Simulation summary

## BaTiTe2H2 (space group Pmm2), under +0.75% of biaxial strain in the (100) plane (on the ordered crystal's own axes)
GGA-PBE results
a: 3.831 Å
b-axis length: 4.232 Å
c-axis length: 7.642 Å